Simulation summary

rev-vdW-DF2 gives the reaction N2H4* → 2 NH2* on Ru(0001) precovered with 1.3 hfac per nm² (1.59 nm² cell, hfac: hexafluoroacetylacetonate) a N-N distance in the transition state (breaking bond) of 2.00 Å, a magnitude of the transition state's imaginary frequency (rigid slab) of 335 cm-1, a net Bader charge on the adsorbate in the transition state of -0.04 e and a zero-point correction to the forward barrier of -0.13 eV.